[DFT-HSE06] α-quartz silica (P3221), H_i-Al_Si complex (remark: Al_Si–H_i(-2) is lower with its parts further apart): transition level above valence band (0/-2) = 6.56 eV, transition level below conduction band (0/-2) = 1.22 eV
[DFT-HSE06] orthorhombic ZnSr2P2 (Cmc21), point defect Al_Zn: transition level above valence band (+1/0) = 1.52 eV, transition level below conduction band (+1/0) = 0.02 eV
[r2SCAN with HSE06 band edges] BaMg3(CO3)4 (R32), Li on Mg's site (remark: further charges may be stable): transition level above valence band (0/-1) = 1.97 eV, transition level below conduction band (0/-1) = 4.85 eV
[DFT-HSE06] cristobalite-type BPO4 (I-4), O vacancy: transition level above valence band (+2/+1) = 2.29 eV, transition level below conduction band (+2/+1) = 7.23 eV, transition level above valence band (+1/0) = 2.67 eV, transition level below conduction band (+1/0) = 6.85 eV
[DD-RSH-CAM] orthorhombic Si2CN4 (Aea2), point defect B_C (remark: further charges may be stable): transition level above valence band (+1/0) = 0.69 eV, transition level below conduction band (+1/0) = 6.77 eV, transition level above valence band (0/-1) = 2.63 eV, transition level below conduction band (0/-1) = 4.83 eV
[r2SCAN with HSE06 band edges] zinc aluminate spinel (Fd-3m), point defect O_i: transition level above valence band (+1/0) = 1.05 eV, transition level below conduction band (+1/0) = 4.94 eV, transition level above valence band (-1/-2) = 4.52 eV, transition level below conduction band (-1/-2) = 1.47 eV
[DFT-r2SCAN] 2H-tungsten diselenide, point defect V_Se: transition level above valence band (0/-1) = 0.97 eV
[r2SCAN with HSE06 band edges] alpha-NaFeO2-type HfSrN2, point defect C_N (remark: further charges may be stable): transition level above valence band (+3/0) = 0.59 eV, transition level below conduction band (+3/0) = 0.60 eV, transition level above valence band (0/-1) = 0.70 eV, transition level below conduction band (0/-1) = 0.49 eV
[r2SCAN+rVV10 with HSE06 band edges] trigonal Mg2SrSb2 (P-3m1), point defect V_Sr: transition level above valence band (0/-1) = 0.04 eV, transition level below conduction band (0/-1) = 1.47 eV, transition level above valence band (-1/-2) = 0.14 eV, transition level below conduction band (-1/-2) = 1.36 eV
[DFT-HSE06] orthorhombic WSr3N4 (Pmn21), point defect V_W: transition level above valence band (+1/0) = 1.92 eV, transition level below conduction band (+1/0) = 1.21 eV, transition level above valence band (0/-1) = 2.41 eV, transition level below conduction band (0/-1) = 0.72 eV
[DFT-HSE06] trigonal BaTa2O6 (barium metatantalate) (P-31m), point defect La_Ba: transition level above valence band (+1/-1) = 4.86 eV, transition level below conduction band (+1/-1) = 1.08 eV
[r2SCAN+rVV10 with HSE06 band edges] CdInPS (R3m), Tb on Cd's site (remark: 4f levels left out): transition level above valence band (+1/0) = 1.56 eV, transition level below conduction band (+1/0) = 0.01 eV